First-principles data

When CsGeIBr2 [Amm2] (carriers: electrons) is calculated with a calculation of masses (PBEsol's bands fitted to HSE06's, with spin-orbit coupling), the effective mass m* of electrons along the axis of smallest mass from the HSE06 hybrid functional is 0.05 m0, the effective mass m* of electrons along the axis of largest mass from the HSE06 hybrid functional is 1.03 m0, the electron density-of-states effective mass (HSE06) is 0.35 m0, the assured electron DOS mass mde calculated with the HSE06 hybrid functional is 0.35 m0, the Nv*K* (electrons, HSE06) is 3.6 and the assured electron Fermi-surface complexity factor Nv*K* at the HSE06 level is 3.6.